Calculated properties

Ca3Al3NbSi2O14 [P321] | r²SCAN | direction-averaged coefficient of linear thermal expansion (CLTE) at 300 K 8.0 ppm/K | mean coefficient of linear thermal expansion from 300 to 1000 K 9.4 ppm/K | fully quasi-harmonic thermal expansion coefficient at 300 K 8.3 ppm/K | Grüneisen parameter γ at 300 K 1.08 | thermal pressure coefficient at 300 K 2.6 MPa/K | relative volume increase due to zero-point motion 0.76 % of volume